| Crystal | Symmetry | Functional | Remark | E_form [eV/atom] |
|---|---|---|---|---|
| anti-Ruddlesden-Popper Ba4Sb2O | I4/mmm | PBEsol | doubtful: it includes the strain energy of another functional's geometry | -1.5 |
| LiPZr2O6 | P4/mmm | PBE | - | -1.9 |